{"formula": "InNb5", "sg": "P4/mmm", "xc": "r2SCAN+rVV10", "density of electronic states g(E) within roughly 0.2 eV on either side of the Fermi level [states/eV per atom]": 0.759}
{"formula": "Al3AgNi", "sg": "R3m", "case": "(11-20) face, 5.7 Å thick film", "xc": "DFT (LDA)", "density of electronic states g(E) within roughly 0.2 eV on either side of the Fermi level [states/eV per atom]": 0.631}